Simulation summary

CaCuO₂ (Cmmm, No. 65), under an applied pressure of 16 GPa by r2SCAN => mean density of states in a window of roughly ±0.2 eV centred on EF 0.258 states/eV per atom
Co4GeSi (P4/mmm) by MS-B86bl => mean density of states in a window of roughly ±0.2 eV centred on EF 1.007 states/eV per atom, spin polarization near EF -53.49 %, maximum site-projected spin moment 0.552 μ_B
CoNiGe₂Si₂ (R3m, No. 160) by HSE06 => mean density of states in a window of roughly ±0.2 eV centred on EF 0.150 states/eV per atom
IrNi₅ (P6̄2m, No. 189), (0001)-plane biaxial strain: -1.5% by PBEsol => mean density of states in a window of roughly ±0.2 eV centred on EF 1.603 states/eV per atom, spin polarization near EF -45.88 %, maximum site-projected spin moment 0.671 μ_B, atomic orbital magnetic moment (most magnetic element) 0.056 μ_B, energy difference ΔE with respect to the unstrained lattice 7.344 meV atom⁻¹, avg. in-plane stress (+ = tension) -7.393 GPa
Ca2MgCu4Ga3 (P-4m2) by HSE06 => mean density of states in a window of roughly ±0.2 eV centred on EF 0.352 states/eV per atom
TiMo₂S₆ (Cm, No. 8), under biaxial strain of +2% in the (100) plane, other dimensions fixed by r2SCAN+D3(BJ) => mean density of states in a window of roughly ±0.2 eV centred on EF 0.304 states/eV per atom, energy difference ΔE with respect to the unstrained lattice 7.969 meV atom⁻¹, avg. in-plane stress (+ = tension) 3.544 GPa
Sr₂ScCuO₆ (Fm3̄m, No. 225), lattice parameters set to Sr₂ScAuO₆ values by vdW-DF => mean density of states in a window of roughly ±0.2 eV centred on EF 0.703 states/eV per atom
B19 TiPd, uniaxially strained by -1% along [001] by rev-vdW-DF2 => mean density of states in a window of roughly ±0.2 eV centred on EF 1.192 states/eV per atom, ⟨vF⟩ 2.950 10⁵ m/s
Ta3B2 (P4/mbm) by LDA => mean density of states in a window of roughly ±0.2 eV centred on EF 0.269 states/eV per atom
MgTiCdGa (Pmmm, No. 47) by LDA (VWN) => mean density of states in a window of roughly ±0.2 eV centred on EF 0.483 states/eV per atom, ⟨vF⟩ 4.165 10⁵ m/s
Ti₂Ta₅ (I4/mmm, No. 139), (100)-plane biaxial strain: -3.6% by r2SCAN => mean density of states in a window of roughly ±0.2 eV centred on EF 1.534 states/eV per atom, energy difference ΔE with respect to the unstrained lattice 24.52 meV atom⁻¹, avg. in-plane stress (+ = tension) -5.064 GPa
Hf₂S (P6₃/mmc, No. 194), -2.4% axial strain along [11̄00] at fixed cross-section by PBEsol (remark: doubtful) => mean density of states in a window of roughly ±0.2 eV centred on EF 0.474 states/eV per atom
PdAl2 (Fm-3m), -1.5% biaxial strain in the (110) plane by optB88-vdW => mean density of states in a window of roughly ±0.2 eV centred on EF 0.385 states/eV per atom, ⟨vF⟩ 10.46 10⁵ m/s
LaCoGe₆ (P4/mmm, No. 123) by PBEsol (remark: doubtful) => mean density of states in a window of roughly ±0.2 eV centred on EF 0.605 states/eV per atom
V₂AlB₂ (Cmmm, No. 65) by PBEsol => mean density of states in a window of roughly ±0.2 eV centred on EF 0.920 states/eV per atom, spin polarization near EF 0.47 %, maximum site-projected spin moment 0.408 μ_B
ScMnPt₂ (P4/mmm, No. 123), (001)-plane biaxial strain: -3.6% by r2SCAN => mean density of states in a window of roughly ±0.2 eV centred on EF 0.264 states/eV per atom, ⟨vF⟩ 6.363 10⁵ m/s, spin polarization near EF -59.11 %, maximum site-projected spin moment 3.923 μ_B